KNaZn3O4 (space group #8), V_{O}^{0} center (next to 3 Zn), 27-atom cell by LC-ωPBE -> calculated largest spacing between adjacent energy levels near the Fermi level 7.818 eV, calculated ε(lowest unoccupied) − ε(highest occupied) 7.818 eV
ZrRhIn (space group #38) by r2SCAN -> lattice parameter a 3.034 Å, unit cell dimension b 4.631 Å, length of lattice vector c 7.996 Å, D_calc 9.133 g/cm^3, mean distance to the closest neighbouring atom 2.791 Å, average distance d_avg from In to the 3 nearest atoms 2.670 Å
TiIrCo6 (space group #123), Pt_{Ir} center, 1 in 4 by PBEsol -> density of states N(E) averaged over approximately EF ± 0.4 eV 1.422 states/eV per atom, spin polarization near the Fermi level -12.45 %, net magnetic moment of the simulation cell (spin only) 22.36 μ_B, maximum local spin moment 1.092 μ_B
CrMn2Co (space group #225), Fe_{Co} center, 1 in 8 by MACE-MPA-0 (machine-learned potential) -> energy of substitution 0.31 eV
La3InSn3 (space group #12) by r²SCAN+D3(BJ) -> average volume per atom 30.3 Å^3/atom
elpasolite-type K2LiFeF6 (space group Fm-3m), neutral F interstitial, 30-atom cell, from the pure elements by r²SCAN+rVV10 (remark: doubtful: it includes the strain energy of another functional's geometry) -> defect formation enthalpy ΔHf 1.18 eV
Ru3CoAgAl5 (space group #8) by PBEsol+DMFT -> maximum long-time d-shell magnetic moment in the paramagnetic phase 1.750 μ_B, largest equal-time local magnetic moment of any d shell 1.946 μ_B
Sr3V2O8 (space group R-3m), Al substituting for V, 12.5% Al by PBEsol -> net magnetic moment of the simulation cell (spin only) 2 μ_B
YSiTe3 (space group #162) by HSE06+D3 -> calculated direct band gap 1.728 eV, directional harmonic mean hole mass ⟨1/mh*⟩⁻¹ 0.342 m₀
SrCuGa6 (space group #123) by HSE06 -> density of states N(E) averaged over approximately EF ± 0.4 eV 0.211 states/eV per atom
Fe3GaAl2(101) (space group #123), 10.8 Å film by PBEsol+DMFT -> maximum long-time d-shell magnetic moment in the paramagnetic phase 2.218 μ_B, largest equal-time local magnetic moment of any d shell 2.519 μ_B
TiW2NbO8(010) (space group #44), 10.3 Å film by r2SCAN -> mean distance to the closest neighbouring atom 1.932 Å, vertical distance between the film's topmost and bottommost nuclei 9.613 Å, minimum atomic pair distance r_min 1.844 Å